First-principles data

With G0W0@r2SCAN, we obtain for Na2Hf(BO3)2 (#148) a computed Eg^G₀W₀ of 8.00 eV. With G0W0@r2SCAN, we obtain for Li3Ba3Lu2BiO9 (C2221) a computed Eg^G₀W₀ of 4.13 eV. With G0W0@r2SCAN, we obtain for LuBiS3 (#12) a computed Eg^G₀W₀ of 2.61 eV. Calculations on KLi3Ba2Y2ZrO9 (#20) with G0W0@r2SCAN yield a computed Eg^G₀W₀ of 5.98 eV. With G0W0@r2SCAN, we obtain for NaLuTe2 (#166) a computed Eg^G₀W₀ of 2.48 eV. Calculations on Li2MgB4C4 (C2/m) with G0W0@r2SCAN yield a computed Eg^G₀W₀ of 1.94 eV. With G0W0@r2SCAN, we obtain for BiMoO4Cl (#12) a computed Eg^G₀W₀ of 2.68 eV. Calculations on MgHf2N3F (#166) with G0W0@r2SCAN yield a computed Eg^G₀W₀ of 2.40 eV.